First-principles data

MgHg2S3 (Imm2), electrons by r2SCAN + spin-orbit coupling → peak thermoelectric power factor per relaxation time at room temperature 1.4 ×10¹⁰ W/(m K² s), peak thermoelectric power factor per relaxation time at 600 K 4.0 ×10¹⁰ W/(m K² s), peak thermoelectric power factor per relaxation time at 900 K 7.2 ×10¹⁰ W/(m K² s)
trigonal BaSr₂Bi₂ (P-3m1), temperature: 600 K by r2SCAN+rVV10 → frequency at 50% cumulative lattice thermal conductivity for 100 nm grains 32 1/cm, frequency at 90% cumulative lattice thermal conductivity for 100 nm grains 60 1/cm
tetragonal Sr₂SeS (P4/mmm), conduction-band electrons by r2SCAN + spin-orbit coupling → Seebeck coefficient at room temperature and a carrier concentration of 1e+18 cm⁻³ -493 μV K⁻¹, Seebeck coefficient at room temperature and a carrier concentration of 1e+19 cm⁻³ -298 μV K⁻¹, Seebeck coefficient at room temperature and a carrier concentration of 1e+20 cm⁻³ -123 μV K⁻¹, Seebeck coefficient at room temperature and a carrier concentration of 1e+21 cm⁻³ -30 μV K⁻¹
Sr2Pb2DyCu3O8 (P4/mmm) by DFT-r2SCAN → closest Cu–O contact distance 1.84 Å, closest Pb–O contact distance 2.15 Å, closest Dy–O contact distance 2.39 Å, closest Sr–O contact distance 2.57 Å